## Co$_2$LaRu [R3m]
r2SCAN results
density of states within about 0.4 eV of the Fermi level: 0.807 states/eV per atom
spin polarisation near the Fermi level: -28.32 %
largest spin moment on one atom: 1.469 μB

## ZrFe6P4 [P-6m2]
r2SCAN results
density of states within about 0.4 eV of the Fermi level: 0.576 states/eV per atom

## Ge$_3$Ta$_2$Zr$_3$ [P6$_3$/mcm], neutral v$_{\mathrm{Zr}}$ defect, supercell size: 32 atoms
HISS results
density of states within about 0.4 eV of the Fermi level: 0.353 states/eV per atom

## Al$_3$CuTi$_2$ [P6$_3$/mmc]
HSE06 results
density of states within about 0.4 eV of the Fermi level: 0.369 states/eV per atom
spin polarisation near the Fermi level: -35.90 %
largest spin moment on one atom: 0.814 μB

## C$_5$NbTa$_2$V$_2$ [R$\bar{3}$m], neutral vanadium-on-Ta antisite defect, supercell size: 40 atoms
OFR2 results
remark: doubtful: the cells may differ in a second way, such as a distortion that only some of them made, so their differences needn't come from the stated change
density of states within about 0.4 eV of the Fermi level: 0.422 states/eV per atom

## CHfNZr [P3m1], Cl$_{\mathrm{N}}$ defect (site 1 of 3), substituted fraction x = 1/9
r2SCAN+D3(BJ)-ATM results
density of states within about 0.4 eV of the Fermi level: 0.246 states/eV per atom

## Al$_2$NbNiRu$_2$ [Amm2]
LDA results
density of states within about 0.4 eV of the Fermi level: 0.553 states/eV per atom

## Hf5Ti3C8 [P1], neutral C vacancy (site 7 of 8), 48-atom cell
r2SCAN results
density of states within about 0.4 eV of the Fermi level: 0.170 states/eV per atom

## CSb$_2$Y$_4$ [Fmmm]
r2SCAN results
density of states within about 0.4 eV of the Fermi level: 0.691 states/eV per atom

## BLa$_2$Ni$_2$Pd$_4$ [I4/mmm]
PBEsol results
density of states within about 0.4 eV of the Fermi level: 0.404 states/eV per atom

## Ba$_2$CuO$_3$ [Immm], Re$_{\mathrm{Cu}}$ defect, substituted fraction x = 1/5
r2SCAN+D3(BJ)-ATM results
density of states within about 0.4 eV of the Fermi level: 0.168 states/eV per atom
spin polarisation near the Fermi level: 16.80 %
net spin moment of the cell: 1.005 μB
largest spin moment on one atom: 0.438 μB

## C$_5$Nb$_2$Ta$_2$ [Cm]
r2SCAN results
density of states within about 0.4 eV of the Fermi level: 0.351 states/eV per atom
energy of mixing from Ta4C5 and Nb4C5 in the I4/m structure: 0.462 meV/atom

## Bi$_2$HfPd$_9$ [P4/mmm], neutral Bi$_{\mathrm{i}}$ defect, supercell size: 24 atoms
r2SCAN results
density of states within about 0.4 eV of the Fermi level: 0.331 states/eV per atom

## AgAl5 [P3m1], Cd substituting for Al (site 6 of 10), 1 in 40
LAK results
density of states within about 0.4 eV of the Fermi level: 0.334 states/eV per atom

## MoNi$_5$ [P$\bar{6}$2m], W$_{\mathrm{Mo}}$ defect, substituted fraction x = 1/6
PBEsol results
density of states within about 0.4 eV of the Fermi level: 1.121 states/eV per atom

## beta′-Mg$_9$Si$_5$, Mn$_{\mathrm{Mg}}$ defect (4-fold site), substituted fraction x = 1/18
optPBE-vdW results
density of states within about 0.4 eV of the Fermi level: 0.189 states/eV per atom
spin polarisation near the Fermi level: -20.79 %
net spin moment of the cell: 4.721 μB
largest spin moment on one atom: 3.622 μB